DFT results

Calculations on P42/nmc tetragonal ZrO₂ containing 3.12% magnesium and 3.12% molybdenum on the metal sites (fully relaxed, single Zr₃₀MgMoO₆₄ SQS) with r2SCAN+rVV10 yield a mean bond length of Mo of 1.799 Å.